Simulation summary

[PBEsol on rescaled r2SCAN geometries] IrO2 (P42/mnm), interstitial C, another low site, C takes a site of O and pushes that atom out, C next to 1 O, host O displaced off the lattice sites, 0.46 Å from the nearest ideal O site (remark: not checked against measurements): E − E_min, E_min being r2SCAN's most stable C site (1 O neighbours, host O off its ideal sites), without zero-point correction = 0.33 eV
[PBEsol on rescaled r2SCAN geometries] TaN (No. 189), He(i), alternative low-energy configuration, He coordinated to 1 Ta and 3 N, 1.57 Å from the closest Ta site of the defect-free lattice (remark: not checked against measurements): E − E_ref (no ZPE, ref. = most stable site in r2SCAN, with He adjacent to 4 Ta + 6 N) = -0.10 eV
[PBEsol on rescaled r2SCAN geometries] V2N (No. 162), O(i), alternative low-energy O site with 6 V + 1 N neighbours, host N atoms pushed off their lattice sites, 1.89 Å from the closest ideal V site (remark: not checked against measurements): E − E_ref (no ZPE, ref. = most stable site in r2SCAN, with O adjacent to 6 V + 2 N) = -0.02 eV
[RPBE on rescaled r2SCAN geometries] NbB2 (No. 191), Cl(i), alternative low-energy site, Cl coordinated by 2 B, 1.11 Å from the nearest ideal B position (remark: not checked against measurements; the real crystal is probably full of vacancies, unlike this ideal one; the small cell strains the interstitial, raising its energy): relative energy E_rel with respect to the site most favoured by r2SCAN (Cl with 1 neighbouring B, no zero-point correction) = 0.27 eV
[RPBE on rescaled r2SCAN geometries] Ni2Si (No. 62), S(i), other low-energy S site, coordination shell 5 Ni + 2 Si, distance to nearest ideal Si position 1.54 Å (remark: not checked against measurements; the small cell strains the interstitial, raising its energy): E − E_ref (no ZPE, ref. = most stable site in r2SCAN, with S adjacent to 4 Ni + 2 Si) = 0.11 eV
[PBEsol on rescaled r2SCAN geometries] W (No. 223), He(i), alternative low-energy site, He coordinated by 4 W, 1.61 Å from the nearest ideal W position (remark: not checked against measurements): relative energy E_rel with respect to the site most favoured by r2SCAN (He with 4 neighbouring W, no zero-point correction) = 0.10 eV